Compound	System	Theory	Remark	Result
β-Si<sub>3</sub>N<sub>4</sub>(0001) with 6.0 OH/nm² and 6.0 NH/nm²	inhibitor layer of trimethoxy(propyl)silane (bound by Si(nPr)(OMe)3 + H* → SiC5H13O2* + CH4O), 1.50 nm² cell	ωB97M-V//r2SCAN+rVV10	r2SCAN+rVV10 missed its lab check on layers' densities and losses; the slab has a lower form; this layer may not form	mean reaction energy of the molecules added between 0 and 0.7 per nm² -0.99 eV; mean reaction energy of the molecules added between 0.7 and 1.3 per nm² -0.95 eV; mean reaction energy of the molecules added between 1.3 and 2 per nm² -1.02 eV; mean reaction energy of the molecules added between 2 and 2.7 per nm² -0.03 eV
bare W(110)	inhibitor layer of butanoic acid (bound by nPrCOOH → C4H7O* + O* + ½ H2), 1.48 nm² cell	optB88-vdW//r2SCAN+rVV10	r2SCAN+rVV10 missed its lab check on layers' densities and losses; the first product reacted further	mean reaction energy of the molecules added between 0 and 0.7 per nm² -3.81 eV; mean reaction energy of the molecules added between 0.7 and 1.3 per nm² -4.05 eV; mean reaction energy of the molecules added between 1.3 and 2 per nm² -3.99 eV; mean reaction energy of the molecules added between 2 and 2.7 per nm² -3.66 eV; mean reaction energy of the molecules added between 2.7 and 3.4 per nm² -2.78 eV; mean reaction energy of the molecules added between 3.4 and 4 per nm² -2.64 eV
amorphous HfO<sub>2</sub> surface with an OH density of 6.7 nm⁻²	inhibitor layer of butylamine (bound by BuNH2 + OH* → C4H10N* + H2O), 1.19 nm² cell	optB88-vdW//r2SCAN+rVV10	r2SCAN+rVV10 missed its lab check on layers' densities and losses; one patch of a glass that a learned potential made	mean reaction energy of the molecules added between 0 and 0.8 per nm² 0.23 eV; mean reaction energy of the molecules added between 0.8 and 1.7 per nm² 0.30 eV; mean reaction energy of the molecules added between 1.7 and 2.5 per nm² 0.16 eV; mean reaction energy of the molecules added between 2.5 and 3.3 per nm² 0.34 eV
bare TiN(100)	inhibitor layer of 1-octanethiol (bound by OctSH → C8H17S* + ½ H2), 1.78 nm² cell	r2SCAN+rVV10	this method missed its lab check on layers' densities and losses; the layer may not be full	mean reaction energy of the molecules added between 5 and 5.6 per nm² -1.85 eV